| formula | system | theory | remark | result |
|---|---|---|---|---|
| the reaction ScCp2Cl* + Al(CH3)2* → ScCp2* + Al(CH3)2Cl* on Al/Sc-terminated Al3Sc(111) | - | optB88-vdW//rev-vdW-DF2 | this method puts whole depositions too far uphill | reaction energy with each species adsorbed separately 0.22 eV |
| amorphous WO3 with 4.1 OH per nm² (a model of tungsten's native oxide) | reaction O-H* + Hf(NEtMe)4 → O-Hf(NEtMe)3* + HNEtMe (Hf(NEtMe)4 = tetrakis(ethylmethylamido)hafnium), 1.46 nm² cell | rev-vdW-DF2//r2SCAN+rVV10 | not checked against measurements; one patch of a glass that a learned potential made | ΔE_rxn (separated reactants → adsorbed products) -2.29 eV; ΔEr for non-interacting reactants going to non-interacting products -1.45 eV; overall reaction energy, separated reactants to separated products (annealed surface) -1.91 eV; desorption energy of the gaseous by-product 0.84 eV |
| CH3 loss from Si(CH3)3(OC(CF3)(CHC(CF3)(O)))* to give Si(CH3)2(OC(CF3)(CHC(CF3)(O)))* and CH3* on Ru(0001) | - | optB88-vdW//rev-vdW-DF2 | not checked against measurements | reaction energy with each species adsorbed separately -0.38 eV |
| reaction IrO(Cp)* → IrO* + (Cp)* on Ir(111) | - | rev-vdW-DF2 | this method puts whole depositions too far uphill | reaction energy with each species adsorbed separately -0.60 eV |
| CH2C(CH)NH2* dissociation to CH2C(C)NH2* and H* on the Mo/N termination of β-Mo2N(001) | - | optB88-vdW//rev-vdW-DF2 | not checked against measurements; the program warned about an electronic state | reaction energy with each species adsorbed separately 0.01 eV |
| amorphous InGaZnO4 film surface with an areal OH density of 6.9/nm² | reaction HfCl4 → HfCl3* + Cl* at a full inhibitor layer of (dimethylamino)trimethylsilane (bound by SiMe3(NMe2) + H* → SiC3H9* + C2H7N; 3.4 per nm²), less one molecule per cell,, 1.16 nm² surface unit cell | HSE06-D3(BJ)//r2SCAN+rVV10 | not checked against measurements; one patch of a glass that a learned potential made; the slab has a lower form | ΔE_rxn (separated reactants → adsorbed products) -2.16 eV |
| surface dissociation step AlH2(CH3)* + * → AlH(CH3)* + H* on Al/Co-terminated CoAl(110) | - | RPBE//rev-vdW-DF2 | this method puts whole depositions too far uphill | reaction energy with each species adsorbed separately -0.16 eV |
| bare molybdenum(110) | reaction Ru(tmm)(CO)3 → C7H5O3Ru* + H* (by C-H scission; Ru(tmm)(CO)3 = tricarbonyl(trimethylenemethane)ruthenium) at a full inhibitor layer of bis(dimethylamino)dimethylsilane (bound by SiMe2(NMe2)2 → SiC6H17N2* + ½ H2; 2.0 per nm²), 1.54 nm² surface unit cell | rev-vdW-DF2//r2SCAN+rVV10 | not checked against measurements; the inhibitors move aside, over an unknown barrier | ΔE_rxn (separated reactants → adsorbed products) -0.64 eV |
| elementary step SiHCl2* + * → SiHCl* + Cl* on Mo3Si(110) with Si termination | - | optB88-vdW//rev-vdW-DF2 | not checked against measurements | reaction energy with each species adsorbed separately 0.02 eV |
| surface reaction CH2NH2(ads) → CH2NH(ads) + H(ads) on C49-TiSi2(021) with Si termination (lattice parameters a < c < b) | - | r2SCAN+rVV10//rev-vdW-DF2 | not checked against measurements; the surface itself rearranges | reaction energy with each species adsorbed separately 0.04 eV |
| reaction Mo((CH3)3CN)2(CH3NCH2)(N(CH3)2)* → Mo((CH3)3CN)2(N(CH3)2)* + CH3NCH2* on Si-terminated tetragonal MoSi2(112) | - | RPBE//rev-vdW-DF2 | this method puts whole depositions too far uphill | reaction energy with each species adsorbed separately -1.15 eV |
| elementary step CH3CH(CH3)NCCH2* + * → CH3C(CH3)NCCH2* + H* on CoSi2(111) with Si termination | - | optB88-vdW//rev-vdW-DF2 | not checked against measurements | reaction energy with each species adsorbed separately 0.66 eV |
| the reaction SiCl2SiCl3* → SiCl3* + SiCl2* on Ni/Si-terminated NiSi(111) | - | r2SCAN+rVV10//rev-vdW-DF2 | not checked against measurements | reaction energy with each species adsorbed separately -0.90 eV |
| elementary step Ta(CH3)3Cl2* + * → Ta(CH3)3Cl* + Cl* on TaSi2(10-12) with Si termination | - | r2SCAN+rVV10//rev-vdW-DF2 | this method puts whole depositions too far uphill | reaction energy with each species adsorbed separately -0.23 eV |
| amorphous Al2O3 with 7.2 OH per nm² | reaction PH2(tBu) → C4H10P* + H* (by P-H scission, with the H going to the surface's O; PH2(tBu) = (tert-butyl)phosphine), 1.11 nm² cell | ωB97M-V//r2SCAN+rVV10 | not checked against measurements; one patch of a glass that a learned potential made; the slab has a lower form | ΔE_rxn (separated reactants → adsorbed products) 0.19 eV |
| unpassivated clean AlN(10-10) surface | reaction Ge (adatom) + Al (top layer) → Ge (top layer) + Al (adatom) (an adatom's exchange into the top layer), surface cell area 1.23 nm² | RPBE//r2SCAN+rVV10 | not checked against measurements | energy of reaction 1.22 eV |
| the reaction CH3CHCH2* → CH3CHCH* + H* on Al-terminated Al3Ti(110) | - | RPBE//rev-vdW-DF2 | not checked against measurements | reaction energy with each species adsorbed separately 0.19 eV |
| amorphous Si2N2O (1.7 NH2/nm², 3.4 OH/nm², 3.4 NH/nm²) | reaction N-H* + AsH3 → N-AsH2* + H2, 1.18 nm² surface unit cell | ωB97M-V//r2SCAN+rVV10 | not checked against measurements; its edge-sharing tetrahedra may be unusually reactive; one patch of a glass that a learned potential made; the slab has a lower form | ΔE_rxn (separated reactants → adsorbed products) 0.39 eV; ΔEr for non-interacting reactants going to non-interacting products 0.43 eV; desorption energy of the gaseous by-product 0.04 eV |
| decomposition Al(CH3)I* → Al(CH3)* + I* over Al-terminated γ-TiAl(110) | - | optB88-vdW//rev-vdW-DF2 | this method puts whole depositions too far uphill | reaction energy with each species adsorbed separately 0.00 eV |
| the reaction CH2C(CH2)NH* → CH2C(CH2)N* + H* on Al-terminated θ-CuAl2(001) | - | r2SCAN+rVV10//rev-vdW-DF2 | not checked against measurements; the surface itself rearranges | reaction energy with each species adsorbed separately 0.17 eV |
| the reaction CH3F* → CH3* + F* on Rh(211) | - | optB88-vdW//rev-vdW-DF2 | not checked against measurements | reaction energy with each species adsorbed separately -1.09 eV |
| the reaction SiHI2* → SiI2* + H* on Si-terminated ZrSi2(021) (axes c < a < b) | - | optB88-vdW//rev-vdW-DF2 | not checked against measurements | reaction energy with each species adsorbed separately -0.35 eV |
| amorphous Ta2O5 film surface with an areal OH density of 4.7/nm² | reaction Hf(OtBu)4 → Hf(OtBu)3* + OtBu* (Hf(OtBu)4 = tetrakis(tert-butoxo)hafnium), 1.27 nm² surface unit cell | HSE06-D3(BJ)//r2SCAN+rVV10 | not checked against measurements; one patch of a glass that a learned potential made; the slab has a lower form | ΔE_rxn (separated reactants → adsorbed products) -2.15 eV |
| elementary step Al(CH3)F2* + * → Al(CH3)F* + F* on Al3Ta(110) with Al termination | - | optB88-vdW//rev-vdW-DF2 | this method puts whole depositions too far uphill | reaction energy with each species adsorbed separately 0.76 eV |